HfO2 on In-terminated InP(001), In atom (bonded to 2 O at 2.06 to 2.32 Å and 2 P at 2.52 to 2.55 Å; 2.6 Å from the defect's centre; 0.8 Å into the InP from the interface) at interstitial H (charge +1; at the interface) in a stack by r2SCAN ΔSCF on HSE06 geometries (remark: atoms' shifts narrowly missed their lab check; one small model of the interface) -> core-level In 3d binding-energy shift (relative to the same atom without the defect) 0.36 eV
α-cristobalite SiO₂(101) surface with 2.4 trimethylsiloxy and 2.4 OH groups per nm², band of the antisymmetric Si-C stretch of CH3 bonded to Si (mixed with the rock of CH3 bonded to Si; one mode per cell) at the reacting site after the step O-H* + SiMe3(NMe2) → O-SiMe3* + HNMe2, 1.6 nm² cell by GGA-PBEsol (remark: one of several forms of this termination; the product may have lower forms) -> mean length of the stretching bonds 1.869 Å
AlN (wurtzite), Mg content 16.7% and Si content 16.7% of cation sites, (0001) film at +1% biaxial strain, one quasi-random Al32Mg8Si8N48 cell, uniform polarization reversal through the layered hexagonal structure by r²SCAN (remark: not checked against measurements) -> switching barrier 371.5 meV per formula unit, energy of the reversed state relative to the start, with the dopants left in place 1.2 meV per formula unit, spontaneous polarization (half the charge switched along c) 129.6 μC/cm²
0.25 ML O(fcc)/Ir(111)-(2×2), C atom (bonded to 3 H and N; C-N 1.38 Å; one of 3 alike) of intact adsorbed Al(NMe2)3, coverage 0.98 per nm² by PBEsol ΔSCF on r2SCAN+rVV10 geometries (remark: its lab check passed, but had no case like this) -> core-level C 1s binding energy (from the Fermi level, calibrated to one measured line) 284.73 eV
substitution step from [Zr(OH)₄(H₂O)₂] + C₃H₇NO₂ to [Zr(C₃H₇NO₂)(OH)₄(H₂O)] + H₂O in water, ligand, in any protonation state: β-alaninate by r2SCAN-D4/SMD//B3LYP-D4 with 12 explicit outer waters (remark: not checked against measurements, and ωB97M-V/SMD's mean absolute error on binding constants is 2.5 log units) -> log10 of the equilibrium constant at 25 °C 3.4
amorphous In-Ga-Zn oxide (In:Ga:Zn = 2:1:2), In atom (bonded to 5 O; 3.70 Å from the defect) at an O vacancy (charge 0; the missing O was bonded to 2 In, 1 Ga and 1 Zn; nearest metals Zn at 1.5 Å, Ga at 1.6 Å, In at 2.7 Å, In at 2.7 Å and Zn at 3.2 Å) by r²SCAN (remark: not checked against measurements; a learned potential made the glass; with the core hole its sign may differ) -> initial-state In 1s binding-energy shift (relative to its element's mean in the defect-free film) -0.09 eV, initial-state In 1s binding-energy shift (relative to the same atom without the defect) 0.15 eV
reaction Mo((CH3)3CN)2(N(CH3)2)2* → Mo((CH3)3CN)(N(CH3)2)2* + (CH3)3CN* on Si-terminated tetragonal MoSi2(112) precovered with 3.6 I per nm², 1.65 nm² cell by RPBE//rev-vdW-DF2 (remark: the surface itself rearranges) -> energy of the transition state relative to the gas-phase reactant 4.24 eV
β-Si3N4 (P63/m), Al on Si's site next to interstitial H, net spin 0 μB at charge 0 and 1 μB at charge -1, in a metastable form at charge 0 by DD-r2SCAN (remark: a lower electronic state was found; one charge is never the lowest (negative U); such values missed their lab check) -> vertical photoionization energy (electron release from charge -1) 6.72 eV, vertical emission energy if radiative (hole capture at charge -1) 0.23 eV
bare NiAl(110), ordered monolayer of the amine C12H27N (R-NH2 → RNH2*, R = dodecyl), 4.33 molecules per nm², 1 per cell by rev-vdW-DF2 (remark: not checked against measurements) -> reaction energy per molecule (from the uncoated surface and the gas, negative if favourable) -1.70 eV, reaction energy per area (from the uncoated surface and the gas, negative if favourable) -7.4 eV/nm², work function of the uncoated surface 4.95 eV
alpha-aluminum(III) oxide, nearest-neighbor Hᵢ–Zn_Al pair, net spin 0 μB at charge 0 and 1 μB at charge -1, in a metastable form at charge 0 by HSE (remark: one charge is never the lowest (negative U); such values missed their lab check) -> relaxation energy (charge 0, from the geometry of charge -1) 4.12 eV
amorphous phase of MgSiO₃, reaction Si-O + HBr → Si-Br + H-O of one molecule with one Si-O bond, at one 1.73 Å bond picked as typical, with the attacked Si bonded to 4 O, and the leaving O to 2 Si and 1 Mg at angles of 120° and 132° to the bond by r2SCAN+rVV10 (remark: this method missed its lab check on reaction energies; a learned potential made the glass; other bonds change too; the search is unsure in glasses with a metal; the molecule falls apart with no barrier) -> reaction energy (from the free gas and the empty glass, negative if favourable) 1.38 eV
Si0.5Ge0.5(100)-(2×1), with one F on each dimer atom, etch step (*Si)GeF3 + F2(g) → *SiF + GeF4(g) (F2 breaking the last Ge-Si back bond; once the site has reacted with 2 F2), at a site where one Ge atom starts bonded to F at 1.70, F at 1.74, F at 1.75, Si at 2.38 Å, 1.22 nm² cell by HSE06-D3(BJ)//r2SCAN+rVV10 (remark: not checked against measurements; one random arrangement of the alloy) -> adsorption energy before reaction (negative if bound) -0.04 eV
ordered Hf₀.₅Zr₀.₅O₂ (Pc), nearest-neighbor Y_Zr–F_O pair, polar orthorhombic phase, Hf and Zr in alternate (001) planes, charge -1, spin 1/2, on the O site with 1 Hf and 2 Zr at a mean 2.11 Å, about C1 symmetry, nucleus: O with 2 Hf at 2.14 to 2.18 Å and 2 Zr at 2.14 to 2.18 Å, 2.18 Å from the atom with the most spin by PBEsol on HSE06 geometries (remark: this charge is never the stable one) -> isotropic ¹⁷O hyperfine coupling a 0.09 MHz, axial ¹⁷O hyperfine coupling b (A∥ = a + 2b) -5.73 MHz, quadrupole coupling eQVzz/h of ¹⁷O -0.77 MHz, net spin on the atom (in its Voronoi cell) 0.073 electrons
Ti-site K in amorphous Ti₄₂C₁₇N₄₁, mean over sites by PBEsol on r2SCAN geometries (remark: not checked against measurements; a learned potential made the glass; some hops differ from the host atom's; only 1 site gave a value; sites were chosen for an easy hop of the host's atom) -> binding energy to a neighbouring Ti vacancy (positive if they attract) 0.79 eV
aluminium nitride, nearest-neighbor V_Al–Be_Al pair, in its lowest form at each charge by r²SCAN (remark: the spin is unsure; not checked against measurements) -> relaxation volume (charge -1, Fermi level at the valence band top) -0.4 Å³, relaxation volume (charge -1, Fermi level at the conduction band bottom) -7.2 Å³, slope of the formation energy with tensile biaxial strain in the (001) plane (charge -1, Fermi level at the valence band top) -106 meV/%, slope of the formation energy with tensile strain under uniaxial stress along [100] (charge -1, Fermi level at the valence band top, minimum over orientations) -55 meV/%, slope of the formation energy with tensile strain under uniaxial stress along [100] (charge -1, Fermi level at the valence band top, maximum over orientations) -22 meV/%
germanium, nearest-neighbor Si_Ge–Bi_Ge pair, at the measured lattice, charge +1, atom: Bi with 1 Si at 2.64 Å and 3 Ge at 2.69 Å, part of the defect by HSE06 ΔSCF on r2SCAN geometries (remark: such values missed their lab check, which had only other elements; one k-point can split like atoms by about 0.3 eV; the frozen core may make Bi's shifts too large) -> core-level Bi 4f binding-energy shift (relative to Bi on Ge's site at charge +1) 0.03 eV